Calculated properties

With r²SCAN, we obtain for MgZr₆In [P4/mmm, #123] a real part ε_1 of the complex permittivity for 633 nm light of -5.5 and an imaginary dielectric function ε_2(633 nm) of 20.
Calculations on CsCr₃F₉ [P6/mmm, #191] with r2SCAN+U yield a real part ε_1 of the complex permittivity for 633 nm light of 1.2 and an imaginary dielectric function ε_2(633 nm) of 0.12.